Computed values

## La₂Nb₂O₅Se₂ (space group I4/mmm)
HSE06 hybrid DFT results
calculated electronic band gap: 0.00 eV

## Zr₂AuAl₂ (space group P4/mbm)
r2SCAN meta-GGA results
ε′(633 nm): 8.0
imaginary part of the relative permittivity at 633 nm: 24

## CaEu₂SbO₆ (space group P2₁/c)
r2SCAN meta-GGA results
second-order elastic constant C46: 5.5 GPa

## Li3PtIn3O8 (space group R-3m)
r2SCAN+SOC results
spin-orbit split-off energy: 0.35 eV
valence-band spin splitting Δv: 0.00 meV
k-linear spin-splitting coefficient of the valence band: 0.00 eV Å
SOC-induced conduction-band spin splitting: 0.00 meV
k-linear conduction-band spin-splitting coefficient: 0.00 eV Å

## CaSc₃Pt₈ (space group R3m)
r2SCAN meta-GGA results
calculated electronic band gap: 0.00 eV

## Y₃Cu₂Ga₄ (space group C2/m)
r2SCAN meta-GGA results
gallium 4p occupation number per atom: 2.4
occupied Ga 4p band center relative to the Fermi level: -2.53 eV

## YGa2BO6 (space group C2/c)
HSE06 hybrid DFT results
calculated smallest valence-to-conduction band separation at the same k-point: 5.43 eV
calculated Eg (with SOC): 5.37 eV

## BiInS₂ (space group P3m1)
r2SCAN+rVV10 results
mh (∥ ab): 1.0 m_0
hole effective mass along the c axis: 0.53 m_0